First-principles data

In2GaAlP4 (Cm), (010) surface, 8.0 Å film by GGA-PBEsol -> calculated smallest direct gap 1.612 eV